Calculated properties

Within PBEsol, the (100) face of Ga2AuPt2 (space group #127) (14.8-Å-thick slab) is found to have a surface energy of 1.49 J/m².

Within SevenNet-l3i5 (machine-learned potential), the (100) face of Zn4Rh2Mg3 (space group #12) (16.6-Å-thick slab) is found to have a surface energy of 1.13 J/m².

The (101) face of Pt2Rh4Sc2B (space group #139) (18.4-Å-thick slab) was studied in HSE06 (remark: doubtful: it includes the strain energy of another functional's geometry), where its surface energy equals 2.20 J/m².

The (100) face of PtCuSrGe2 (space group #119) (8.6-Å-thick slab) was studied in r2SCAN+SOC, where its surface energy equals 0.93 J/m².

Within PET-OMat-S (machine-learned potential), the (11-20) face of Ni2Co3Ir (space group #156) (6.4-Å-thick slab) is found to have a surface energy of 2.45 J/m².

The (110) face of AlCuPtZr (space group #216) (8.9-Å-thick slab) was studied in r2SCAN, where its surface energy equals 1.72 J/m².

Within SevenNet-l3i5 (machine-learned potential), the (110) face of Ga4Ir5Nb (space group #123) (4.2-Å-thick slab) is found to have a surface energy of 1.52 J/m².

The (11-20) face of KCrS2 (potassium chromium disulfide) (space group #164) (5.4-Å-thick slab) was studied in r2SCAN, where its surface energy equals 0.79 J/m².

The (11-20) face of PdSrP (space group #187) (6.1-Å-thick slab) was studied in r2SCAN, where its surface energy equals 1.14 J/m².

The (001) face of VTaSi (space group #62) (15.7-Å-thick slab) was studied in r2SCAN, where its surface energy equals 3.02 J/m².

Within LDA, the (010) face of Al5PAsSb3 (space group #44) (6.3-Å-thick slab) (remark: doubtful: it includes the strain energy of another functional's geometry) is found to have a surface energy of 0.83 J/m².

Within PBEsol, the (110) face of Fe2MoV (space group #123) (7.7-Å-thick slab) is found to have a surface energy of 3.12 J/m².

The (100) face of InMg5 (space group #38) (8.1-Å-thick slab) was studied in HSE03 (remark: doubtful: it includes the strain energy of another functional's geometry), where its surface energy equals 0.68 J/m².

Within MEAM (force field), the (0001) face of Mn (elemental manganese) (space group #194) (5.9-Å-thick slab) is found to have a surface energy of 1.34 J/m².

Within BEEF-vdW, the (100) face of Sn2Mg2Ba (space group #129) (4.9-Å-thick slab) (remark: doubtful: it includes the strain energy of another functional's geometry) is found to have a surface energy of 0.65 J/m².

Within SevenNet-0 (machine-learned potential), the (001) face of NiPdCo3 (space group #63) (6.0-Å-thick slab) is found to have a surface energy of 1.65 J/m².

Within PET-MAD-S 1.6 (machine-learned potential), the (110) face of Hg2CdTe3 (space group #22) (9.0-Å-thick slab) is found to have a surface energy of 0.01 J/m².

Within SG4, the (11-20) face of Al2PtIrMg4 (space group #187) (8.6-Å-thick slab) (remark: doubtful: it includes the strain energy of another functional's geometry) is found to have a surface energy of 1.49 J/m².

Within LDA, the (010) face of Al3La3Si (space group #44) (6.6-Å-thick slab) (remark: doubtful: it includes the strain energy of another functional's geometry) is found to have a surface energy of 1.23 J/m².

Within HSE06, the (001) face of AgV4Te8 (space group #216) (5.4-Å-thick slab) (remark: doubtful: it includes the strain energy of another functional's geometry) is found to have a surface energy of 0.29 J/m².

Within PET-MAD-S 1.6 (machine-learned potential), the (110) face of PtIr5 (space group #123) (7.7-Å-thick slab) is found to have a surface energy of 2.81 J/m².

Within WC, the (010) surface of SnSeTe (space group Pnma) (4.0 Å film) (remark: doubtful: it includes the strain energy of another functional's geometry) is found to have a surface energy of 0.30 J/m².

The (001) surface of orthorhombic SrSnO3 (space group Pnma) (8.6 Å film) was studied in r2SCAN+D3(BJ) (remark: doubtful: it includes the strain energy of another functional's geometry), where its surface energy equals 1.61 J/m².

The (001) surface of BaAg4Zn4 (space group I4/m) (9.1 Å film) was studied in SG4 (remark: doubtful: it includes the strain energy of another functional's geometry), where its surface energy equals 0.95 J/m².

The (110) face of In2Sc3Mg (space group #123) (5.0-Å-thick slab) was studied in r2SCAN+rVV10, where its surface energy equals 1.25 J/m².

The (110) face of MnGa2O4 (manganese gallium oxide) (space group #12) (8.6-Å-thick slab) was studied in PBEsol (remark: not the ground state), where its surface energy equals 0.94 J/m².

The (010) face of CrTi2HfC4 (space group #12) (7.7-Å-thick slab) was studied in HSE06 (remark: doubtful: it includes the strain energy of another functional's geometry), where its surface energy equals 3.33 J/m².

Within r2SCAN+rVV10, the (001) surface of Hf2Sb (space group I4/mmm) (4.7 Å film) (remark: doubtful: it includes the strain energy of another functional's geometry) is found to have a surface energy of 2.58 J/m².

Within WC, the (001) face of Ru2W (space group #141) (11.7-Å-thick slab) (remark: doubtful: it includes the strain energy of another functional's geometry) is found to have a surface energy of 3.65 J/m².

Within r2SCAN, the (11-20) face of HfBaP2 (space group #166) (7.8-Å-thick slab) is found to have a surface energy of 0.80 J/m².

Within r2SCAN+SOC, the (001) face of PtIrGe2 (space group #11) (12.4-Å-thick slab) (remark: doubtful: it includes the strain energy of another functional's geometry) is found to have a surface energy of 1.59 J/m².

Within r2SCAN, the (110) face of Ti8C2N3 (space group #12) (5.1-Å-thick slab) is found to have a surface energy of 2.55 J/m².